GGA-PBEsol run on Y2MoCo2 (Immm) finished: DOS within ~0.2 eV of EF = 0.875 states/eV per atom
MACE-MPA-0 (machine-learned potential) run on La2O6PtZn (C2/m) finished: B0 = 139 GPa